Simulation summary

Task: estimate the HSE06 + Boltzmann transport with a constant relaxation time result for LaAuAl (space group Pnma) (r2SCAN structure, axes b < c < a) (remark: the same calculation in r2SCAN missed its lab check on Hall coefficients for a constant mean free path).
Answer: ordinary weak-field Hall coefficient at 295 K (negative if electron-like) (field along a) 4.54 ×10⁻¹⁰ m³/C, ordinary weak-field Hall coefficient at 295 K (negative if electron-like) (field along b) -3.52 ×10⁻¹⁰ m³/C, ordinary weak-field Hall coefficient at 295 K (negative if electron-like) (field along c) 2.05 ×10⁻¹⁰ m³/C and ordinary weak-field Hall coefficient at 295 K (negative if electron-like) (averaged over directions) 1.02 ×10⁻¹⁰ m³/C

Task: estimate the HSE06-D3(BJ)//r2SCAN+rVV10 result for the reaction [C2H3O2]* + MoCl5 → Cl* + [C2H3O2]MoCl4 at a full inhibitor layer of acetic acid (bound by AcOH + OH* → C2H3O2* + H2O; 3.4 per nm²) on a-SiO2 (4.1 OH/nm²) (cell footprint 1.45 nm²) (remark: not checked against measurements; one patch of a glass that a learned potential made; the slab has a lower form).
Answer: reaction energy (from the separated reactants to the adsorbed products) -0.88 eV and reaction energy (from the separated reactants to the separated products) 0.03 eV

Q: What does HISS give for a C vacancy near the interface of SiO2 on 4H-SiC(11-20) (5.3 Å into the 4H-SiC from interface 2, at a site bonded to 4 Si, Fermi level at the VBM of 4H-SiC, against graphite) (remark: one site in one model; not checked against measurements)?
A: The formation energy (charge +2) is 1.41 eV, the formation energy (charge +1) is 3.31 eV, the formation energy (charge 0) is 5.27 eV, the formation energy (charge -1) is 8.51 eV and the formation energy (charge -2) is 11.70 eV.

Task: estimate the HSE06 on r2SCAN geometries result for an O atom (bonded to 2 Ga and 1 Zn; 2.69 Å from the defect) at an O vacancy (charge +2; the missing O was bonded to 1 In and 2 Ga; nearest metals Ga at 1.7 Å, Ga at 2.1 Å, In at 2.8 Å, Zn at 3.0 Å and Ga at 3.4 Å) in amorphous InGaZnO_x (In/Ga/Zn molar ratio 1/4/1) (remark: such values missed their lab check; a learned potential made the glass).
Answer: quadrupole coupling C_Q of ¹⁷O 5.13 MHz

Task: estimate the hybrid DFT (HSE06) result for the La_Hf-Vac_O associate in monoclinic HfO2 (charge 0, spin 1/2, on the O site with 3 Hf at a mean 2.08 Å, about C1 symmetry, nucleus: O with 3 Hf at 2.06 to 2.17 Å, 3.72 Å from the atom with the most spin).
Answer: principal ¹⁷O hyperfine value (smallest in size) -7.72 MHz, principal ¹⁷O hyperfine value (middle in size) -8.12 MHz, principal ¹⁷O hyperfine value (largest in size) -13.6 MHz and core-polarization part of the isotropic ¹⁷O hyperfine coupling 1.07 MHz

Q: What does rev-vdW-DF2 give for adsorbed HF on Pt(111)?
A: The F-H bond length within the adsorbate is 0.95 Å.

Task: estimate the DFT (r2SCAN) result for Hf on Al's site next to interstitial H in α-Al2O3 (space group R-3c) (charge -1, C1 but nearly C3 symmetry).
Answer: bond length H-Al (at the defect) 1.689 Å and net spin moment 1 μB

Task: estimate the ωB97X-D3(BJ) result for gaseous Zn(OAc)⁻ (singlet, rearranged, anion of: (acetato)zinc).
Answer: Hirshfeld charge on the Zn atom -0.27 e

Task: estimate the PBEsol on r2SCAN geometries result for silicon on a rhodium site at an antiphase domain boundary lying on (110) in RhAl (space group Pm-3m, #221) (R = 1/2[1-11], after in-plane sliding away from the ideal structure) (remark: not checked against measurements).
Answer: segregation energy (on the site nearest the fault plane, negative if bound) -1.396 eV

Q: What does r2SCAN+rVV10 give for a shorted capacitor of tetragonal (P4mm) PbTiO3 (001) between SrO-ended SrRuO3(001) electrodes (21 cation planes thick, ending in TiO2, cubic perovskite SrRuO3 strained to fit the film, abrupt single-domain model, planes counted from the interface that the polarization points away from) (remark: not checked against measurements)?
A: The mean cation Bader charge in cation plane 1 is 2.31 e, the mean cation Bader charge in cation plane 2 is 1.44 e, the mean cation Bader charge in cation plane 3 is 2.32 e, the mean cation Bader charge in cation plane 4 is 1.44 e, the mean cation Bader charge in cation plane 5 is 2.32 e and the mean cation Bader charge in cation plane 6 is 1.44 e.

Task: estimate the DFT (r2SCAN) result for an O atom (bonded to 3 Ga; 2.69 Å from the defect) at an O vacancy (charge +2; the missing O was bonded to 4 Ga; nearest metals Ga at 2.1 Å, Ga at 2.2 Å, Ga at 2.3 Å, Ga at 2.4 Å and Ga at 3.3 Å) in non-crystalline Ga2O3 (remark: such values missed their lab check; a learned potential made the glass).
Answer: quadrupole coupling C_Q of ¹⁷O 6.48 MHz and field-gradient asymmetry η 0.07

Q: What does r2SCAN on r2SCAN+rVV10 geometries give for intact adsorbed MoO2Cl2 on (-111)-oriented monoclinic ZrO2 after surface hydroxylation (4.5 × 10¹⁴ OH/cm² in bridging sites) (at a coverage of 0.75/nm²) (remark: a bond of the surface opens)?
A: The shift of the vacuum level by the adsorbate (relative to the adsorbate-free surface) is 0.66 eV.